Calculated properties

| crystal | symmetry | system | method | energy relative to the unstrained cell [meV/atom] | mean in-plane stress, positive in tension [GPa] |
|---|---|---|---|---|---|
| Mg₅CdO₆ | C2/m | -0.75% equibiaxial strain in (001) | PET-MAD-S 1.6 (machine-learned potential) | 1.209 | -2.673 |